## Ca2ZnO3 (Immm), (001) plane strained biaxially by +3.6%, remaining dimensions unchanged
DFT (PBE) results
remark: doubtful
strain-induced change in total energy: 25.91 meV per atom

## ZnSnO3 (R32), biaxially strained by +1% in the (0001) plane
PBEsol+D3 results
strain-induced change in total energy: 2.266 meV per atom
avg. in-plane stress (+ = tension): 3.257 GPa

## CuGaSTe (I212121), -2.4% biaxial strain in the (010) plane
PBE+D3(BJ) results
strain-induced change in total energy: 5.582 meV per atom
avg. in-plane stress (+ = tension): -1.855 GPa

## hexagonal Na3Sb (P6_3/mmc), biaxially strained by -0.8% in the (0001) plane
PET-OMAD-S (machine-learned potential) results
strain-induced change in total energy: 0.649 meV per atom
avg. in-plane stress (+ = tension): -0.460 GPa

## ordered TiSe0.25S1.75, two-dimensional crystal, uniaxial strain of -1.5% parallel to the shortest primitive vector
GFN1-xTB (tight binding) results
remark: doubtful: the cells may differ in a second way, such as a distortion that only some of them made, so their differences needn't come from the stated change
strain-induced change in total energy: 0.995 meV per atom
uniaxial membrane stress (negative in compression): -0.719 N/m

## LaScTa2O8 (Cm), (001) plane strained biaxially by +2%, remaining dimensions unchanged
DFT (PBEsol) results
strain-induced change in total energy: 8.354 meV per atom
avg. in-plane stress (+ = tension): 5.126 GPa

## ScZnAlO4 (R3m), -3% biaxial strain in the (0001) plane, other dimensions held
rigid-ion Morse (force field) results
strain-induced change in total energy: 30.18 meV per atom
avg. in-plane stress (+ = tension): -16.38 GPa

## BaSrTi2O6 (P4/mmm), -1.2% uniaxial strain along [100]
rigid-ion Morse (force field) results
strain-induced change in total energy: 1.402 meV per atom
uniaxial stress σ (positive in tension): -3.040 GPa